Calculated properties

HSE06 hybrid DFT predicts that near-interface C dangling bond (Si3 backbonds) + CH3, SiO2 on polar 4H-SiC (0.9 Å into the 4H-SiC from interface 2, the C face, (000-1), of 4H-SiC against SiO2) (remark: one site in one model; the site was built around H, so may be tight; a lower structure may be missing; its depth differs with its charge; not checked against measurements) has a binding energy (positive if bound) relative to a free CH3 radical (charge 0 before and after) of 2.35 eV, a binding energy (positive if bound) relative to a free CH3 radical (Fermi level at the VBM of 4H-SiC) of 2.35 eV, a binding energy (positive if bound) relative to a free CH3 radical (Fermi level at mid-gap of 4H-SiC) of 2.35 eV and a binding energy (positive if bound) relative to a free CH3 radical (Fermi level at the CBM of 4H-SiC) of 1.05 eV.